Within GGA-PBEsol, Pd2AgB [R3m] is found to have a compression modulus of 145 GPa.
delafossite InAgO2 was studied in GGA-PBEsol, where its c44 equals 11.26 GPa and its Poisson's ratio (Voigt–Reuss–Hill average) equals 0.383.